Relaxed structures from a DFT study of the ligand transfer F* + SnCl4 → Cl* + SnFCl3, which hands Cl to a top Al atom (originally bonded to 3 O and 3 F) on fluorinated α-Al2O3(0001), with 15.3 F per nm²

They can include metastable forms and reference structures, such as a clean host or a free molecule. Learned potentials proposed many of the starting structures, and made any amorphous part.

A slab (Al42Cl4F42O42Sn), relaxed in r2SCAN+rVV10 with the first 28 atoms held:
131
Lattice="12.5758 0 0 -6.2879 10.891 0 0 0 25" pbc="T T F"
F 10.91 0.639 6
F 1.387 1.123 6.001
F 3.873 1.349 6.001
F 6.419 2.195 6.001
F 9.472 2.679 6
F -0.618 2.905 6
F 1.928 3.751 6
F 4.981 4.235 6
F 7.466 4.461 6
F -2.563 5.307 6
F 0.489 5.791 6
F 2.975 6.017 6
F 5.521 6.863 6
F -4.002 7.347 6
F -1.516 7.573 6
F 1.03 8.419 6.001
F 4.082 8.903 6
F 6.568 9.129 6
F -3.462 9.975 6
F -0.409 10.459 6
F 2.077 10.684 6
Al 5.391 1.038 6.824
Al 0.899 2.593 6.824
Al 8.984 4.149 6.824
Al 4.492 5.705 6.824
Al 0.001 7.261 6.824
Al -4.491 8.817 6.824
Al 3.594 10.373 6.824
Al 2.696 0.519 7.153
Al 10.78 2.074 7.152
Al 6.289 3.631 7.153
Al 1.798 5.186 7.153
Al -2.694 6.742 7.152
Al 5.39 8.298 7.153
Al 0.899 9.854 7.153
O 4.28 0.076 8.066
O 6.778 0.556 8.066
O 9.604 0.924 8.066
O -0.212 1.632 8.065
O 2.287 2.112 8.066
O 5.114 2.48 8.065
O 7.873 3.188 8.066
O 10.371 3.668 8.066
O 0.622 4.036 8.066
O 3.382 4.744 8.066
O 5.88 5.224 8.066
O 8.706 5.591 8.065
O -1.11 6.3 8.066
O 1.389 6.78 8.066
O 4.215 7.147 8.066
O 6.975 7.856 8.066
O -3.103 8.335 8.065
O -0.276 8.703 8.066
O 2.483 9.411 8.066
O 4.981 9.891 8.066
O -4.768 10.259 8.066
Al 0 0.001 8.881
Al 8.085 1.556 8.881
Al 3.594 3.112 8.881
Al -0.898 4.668 8.881
Al 7.187 6.224 8.881
Al 2.696 7.779 8.882
Al -1.796 9.335 8.881
Al 5.391 1.037 9.425
Al 0.899 2.594 9.425
Al 8.984 4.149 9.425
Al 4.492 5.706 9.426
Al 0.001 7.26 9.426
Al -4.491 8.816 9.425
Al 3.593 10.372 9.426
O 8.361 0.112 10.242
O 11.188 0.482 10.241
O 1.112 0.962 10.24
O 3.871 1.669 10.24
O 6.697 2.039 10.241
O 9.196 2.517 10.241
O -0.622 3.224 10.241
O 2.206 3.594 10.243
O 4.706 4.073 10.241
O 7.464 4.781 10.241
O -2.285 5.149 10.241
O 0.215 5.628 10.243
O 2.972 6.336 10.243
O 5.799 6.707 10.242
O 8.299 7.184 10.241
O -1.519 7.892 10.241
O 1.307 8.262 10.243
O 3.807 8.741 10.243
O 6.565 9.449 10.243
O -3.184 9.817 10.24
O -0.685 10.296 10.243
Al 2.696 0.519 11.155
Al 10.778 2.075 11.161
Al 6.29 3.632 11.161
Al 1.798 5.186 11.165
Al -2.694 6.74 11.161
Al 5.391 8.299 11.165
Al 0.898 9.854 11.165
Al -0.001 0.002 11.477
Al 8.084 1.556 11.476
Al 3.596 3.113 11.477
Al -0.896 4.667 11.476
Al 7.187 6.225 11.476
Al 2.696 7.779 11.477
Al -1.796 9.333 11.477
F 7.055 0.402 12.312
F 9.599 1.242 12.309
F -0.487 1.472 12.306
F 2.571 1.954 12.31
F 5.113 2.799 12.306
F 7.6 3.025 12.31
F -1.927 3.513 12.31
F 0.617 4.352 12.312
F 3.109 4.579 12.313
F 6.159 5.07 12.309
F 8.702 5.909 12.31
F -1.382 6.135 12.309
F 1.667 6.624 12.312
F 4.211 7.467 12.312
F 6.703 7.693 12.312
F -2.826 8.176 12.306
F -0.283 9.022 12.313
F 2.209 9.248 12.312
F 5.261 9.738 12.313
F -4.772 10.584 12.31
F -2.287 10.801 12.31
Cl 4.703 1.348 15.218
Cl 0.979 1.84 15.219
Cl -3.873 9.258 15.219
Sn 2.699 0.518 15.97
Cl 2.699 0.519 18.266

A slab (Al42Cl4F42O42Sn), relaxed in r2SCAN+rVV10 with the first 28 atoms held:
131
Lattice="12.5758 0 0 -6.2879 10.891 0 0 0 25" pbc="T T F"
F 10.91 0.639 6
F 1.387 1.123 6.001
F 3.873 1.349 6.001
F 6.419 2.195 6.001
F 9.472 2.679 6
F -0.618 2.905 6
F 1.928 3.751 6
F 4.981 4.235 6
F 7.466 4.461 6
F -2.563 5.307 6
F 0.489 5.791 6
F 2.975 6.017 6
F 5.521 6.863 6
F -4.002 7.347 6
F -1.516 7.573 6
F 1.03 8.419 6.001
F 4.082 8.903 6
F 6.568 9.129 6
F -3.462 9.975 6
F -0.409 10.459 6
F 2.077 10.684 6
Al 5.391 1.038 6.824
Al 0.899 2.593 6.824
Al 8.984 4.149 6.824
Al 4.492 5.705 6.824
Al 0.001 7.261 6.824
Al -4.491 8.817 6.824
Al 3.594 10.373 6.824
Al 2.696 0.519 7.153
Al 10.78 2.075 7.153
Al 6.289 3.631 7.153
Al 1.797 5.186 7.153
Al -2.694 6.742 7.153
Al 5.391 8.298 7.152
Al 0.899 9.854 7.152
O 4.28 0.076 8.066
O 6.778 0.556 8.066
O 9.605 0.924 8.066
O -0.212 1.632 8.066
O 2.287 2.112 8.066
O 5.113 2.48 8.066
O 7.873 3.188 8.066
O 10.371 3.668 8.065
O 0.622 4.036 8.066
O 3.382 4.743 8.066
O 5.88 5.223 8.066
O 8.706 5.592 8.066
O -1.11 6.299 8.066
O 1.388 6.78 8.065
O 4.215 7.147 8.065
O 6.975 7.856 8.066
O -3.103 8.335 8.066
O -0.276 8.703 8.066
O 2.483 9.412 8.065
O 4.982 9.892 8.065
O -4.768 10.259 8.066
Al 0.001 0 8.882
Al 8.085 1.557 8.881
Al 3.594 3.112 8.882
Al -0.897 4.667 8.881
Al 7.186 6.224 8.882
Al 2.696 7.78 8.88
Al -1.795 9.335 8.88
Al 5.391 1.038 9.426
Al 0.899 2.593 9.426
Al 8.983 4.15 9.426
Al 4.492 5.704 9.425
Al 0.001 7.261 9.425
Al -4.49 8.817 9.426
Al 3.594 10.373 9.425
O 8.362 0.113 10.242
O 11.188 0.482 10.243
O 1.113 0.96 10.242
O 3.87 1.668 10.242
O 6.697 2.039 10.243
O 9.197 2.518 10.241
O -0.622 3.226 10.24
O 2.206 3.593 10.242
O 4.705 4.073 10.242
O 7.464 4.781 10.243
O -2.286 5.15 10.242
O 0.214 5.629 10.242
O 2.97 6.335 10.239
O 5.8 6.705 10.24
O 8.298 7.185 10.243
O -1.519 7.892 10.24
O 1.307 8.262 10.241
O 3.807 8.741 10.239
O 6.564 9.448 10.242
O -3.183 9.818 10.241
O -0.683 10.297 10.242
Al 2.696 0.518 11.163
Al 10.779 2.076 11.16
Al 6.289 3.631 11.164
Al 1.797 5.186 11.162
Al -2.694 6.742 11.161
Al 5.389 8.297 11.157
Al 0.901 9.854 11.163
Al 0 0.001 11.479
Al 8.086 1.556 11.477
Al 3.593 3.111 11.477
Al -0.898 4.668 11.476
Al 7.187 6.224 11.478
Al 2.694 7.779 11.474
Al -1.793 9.336 11.475
F 7.058 0.401 12.311
F 9.602 1.243 12.31
F -0.482 1.477 12.302
F 2.564 1.955 12.311
F 5.108 2.799 12.312
F 7.6 3.025 12.311
F -1.927 3.514 12.31
F 0.617 4.354 12.311
F 3.107 4.58 12.311
F 6.158 5.07 12.312
F 8.702 5.912 12.312
F -1.383 6.137 12.311
F 1.667 6.624 12.311
F 4.211 7.458 12.298
F 6.697 7.694 12.311
F -2.821 8.18 12.307
F -0.279 9.021 12.31
F 2.212 9.247 12.311
F 5.261 9.733 12.314
F -4.771 10.571 12.307
F -2.281 10.803 12.311
Cl -4.198 8.108 15.198
Cl 0.008 0.344 15.262
Cl 4.641 7.867 15.441
Sn 6.486 9.086 16.053
Cl 6.631 9.143 18.343

A slab (Al42Cl4F42O42Sn), relaxed in r2SCAN+rVV10 with the first 28 atoms held:
131
Lattice="12.5758 0 0 -6.2879 10.891 0 0 0 25" pbc="T T F"
F 10.91 0.639 6
F 1.387 1.123 6.001
F 3.873 1.349 6.001
F 6.419 2.195 6.001
F 9.472 2.679 6
F -0.618 2.905 6
F 1.928 3.751 6
F 4.981 4.235 6
F 7.466 4.461 6
F -2.563 5.307 6
F 0.489 5.791 6
F 2.975 6.017 6
F 5.521 6.863 6
F -4.002 7.347 6
F -1.516 7.573 6
F 1.03 8.419 6.001
F 4.082 8.903 6
F 6.568 9.129 6
F -3.462 9.975 6
F -0.409 10.459 6
F 2.077 10.684 6
Al 5.391 1.038 6.824
Al 0.899 2.593 6.824
Al 8.984 4.149 6.824
Al 4.492 5.705 6.824
Al 0.001 7.261 6.824
Al -4.491 8.817 6.824
Al 3.594 10.373 6.824
Al 2.696 0.519 7.153
Al 10.78 2.075 7.152
Al 6.289 3.631 7.153
Al 1.797 5.186 7.153
Al -2.694 6.742 7.153
Al 5.391 8.298 7.153
Al 0.899 9.854 7.153
O 4.28 0.076 8.066
O 6.778 0.556 8.066
O 9.604 0.924 8.066
O -0.211 1.632 8.066
O 2.287 2.112 8.066
O 5.114 2.48 8.066
O 7.873 3.188 8.066
O 10.371 3.668 8.066
O 0.622 4.036 8.065
O 3.382 4.744 8.066
O 5.88 5.224 8.066
O 8.706 5.592 8.066
O -1.11 6.3 8.065
O 1.389 6.78 8.066
O 4.215 7.147 8.066
O 6.975 7.856 8.066
O -3.103 8.335 8.066
O -0.276 8.703 8.065
O 2.483 9.412 8.066
O 4.982 9.891 8.066
O -4.768 10.259 8.066
Al 0.001 0 8.881
Al 8.085 1.556 8.881
Al 3.594 3.112 8.88
Al -0.897 4.668 8.881
Al 7.187 6.224 8.882
Al 2.696 7.779 8.881
Al -1.796 9.335 8.881
Al 5.391 1.037 9.426
Al 0.899 2.593 9.426
Al 8.983 4.15 9.425
Al 4.492 5.705 9.426
Al 0.001 7.261 9.425
Al -4.491 8.817 9.426
Al 3.594 10.372 9.425
O 8.362 0.113 10.242
O 11.188 0.483 10.24
O 1.113 0.959 10.242
O 3.871 1.668 10.241
O 6.697 2.038 10.243
O 9.196 2.518 10.242
O -0.621 3.226 10.24
O 2.206 3.595 10.24
O 4.706 4.073 10.242
O 7.464 4.78 10.243
O -2.286 5.151 10.241
O 0.215 5.629 10.242
O 2.972 6.336 10.242
O 5.799 6.706 10.242
O 8.298 7.184 10.242
O -1.519 7.893 10.24
O 1.308 8.262 10.242
O 3.807 8.74 10.24
O 6.566 9.449 10.243
O -3.185 9.818 10.243
O -0.684 10.297 10.242
Al 2.695 0.519 11.161
Al 10.779 2.077 11.16
Al 6.288 3.63 11.164
Al 1.797 5.186 11.163
Al -2.694 6.742 11.162
Al 5.39 8.298 11.161
Al 0.9 9.854 11.163
Al 12.573 0.002 11.477
Al 8.086 1.556 11.477
Al 3.593 3.112 11.475
Al -0.897 4.668 11.476
Al 7.187 6.224 11.478
Al 2.696 7.779 11.476
Al -1.794 9.336 11.475
F 7.057 0.401 12.311
F 9.602 1.243 12.311
F -0.482 1.478 12.3
F 2.558 1.959 12.301
F 5.106 2.798 12.312
F 7.599 3.024 12.312
F -1.928 3.514 12.309
F 0.618 4.353 12.311
F 3.108 4.58 12.311
F 6.157 5.069 12.311
F 8.701 5.913 12.313
F -1.382 6.137 12.31
F 1.667 6.624 12.311
F 4.21 7.466 12.311
F 6.699 7.694 12.31
F -2.822 8.18 12.306
F -0.28 9.022 12.31
F 2.211 9.248 12.311
F 5.253 9.736 12.303
F -4.777 10.581 12.322
F -2.285 10.803 12.312
Cl -4.211 8.411 15.222
Cl 12.004 0.171 15.276
Cl 3.056 1.147 15.41
Sn -4.781 10.472 16.053
Cl -4.839 10.373 18.346
